Calculations on the reaction Ru(tmm)(CO)3 → Ru(CO)3* + tmm* (Ru(tmm)(CO)3 = tricarbonyl(trimethylenemethane)ruthenium) at a full inhibitor layer of butyltrihydroxysilane (bound by Si(nBu)(OH)3 → SiC4H11O3* + ½ H2; 5.4 per nm²) on clean (111) facet of Cu (A = 1.48 nm² per cell) with optB88-vdW//r2SCAN+rVV10 (remark: not checked against measurements; a surface atom is drawn up, over an unknown barrier; from a constrained structure, not a true saddle; its electronic state is in doubt; the reference layer relaxed to a lower form) yield a transition-state energy (relative to the separated reactants) of 3.35 eV, an activation barrier (from the adsorbed state) of 3.78 eV and a shift of the transition-state energy by the inhibitor (inhibited less uninhibited surface, each at its best site) of 3.45 eV.
Calculations on the reaction Mo(CO)6 → Mo(CO)5* + CO* at a full inhibitor layer of iodoethane (bound by EtI → C2H5* + I*; 1.7 per nm²), less one molecule per cell, on bare TiN(100) surface (A = 1.78 nm² per cell) with r2SCAN+rVV10 (remark: not checked against measurements; from a constrained structure, not a true saddle; its electronic state is in doubt) yield a transition-state energy (relative to the separated reactants) of -0.85 eV, an activation barrier (from the adsorbed state) of 0.62 eV and a shift of the transition-state energy by the inhibitor (inhibited less uninhibited surface, each at its best site) of 0.24 eV.
With rev-vdW-DF2//r2SCAN+rVV10, we obtain for the reaction [C6H5N]H* + Ru(acac)3 → [C6H5N]Ru(acac)2* + Hacac (Ru(acac)3 = tris(acetylacetonato)ruthenium) at a full inhibitor layer of aniline (bound by aniline → C6H6N* + ½ H2; 1.9 per nm²) on clean (0001) facet of Ru (A = 1.57 nm² per cell) (remark: not checked against measurements; the top may be a constrained point on the way into the layer) a transition-state energy (relative to the separated reactants) of -0.13 eV and an activation barrier (from the adsorbed state) of 0.75 eV.
With r2SCAN+rVV10, we obtain for the reaction MoO2Br2 → MoO2Br* + Br* (with one of the surface's O pulled off it and onto the Mo in the product's settled form) on wurtzite CoO(0001) with 5.7 bridging OH per nm² (a model of native cobalt oxide) (A = 1.40 nm² per cell) (remark: this method missed its lab check on barriers; a lower path may exist; an unconfirmed saddle) a transition-state energy (relative to the separated reactants) of -2.17 eV.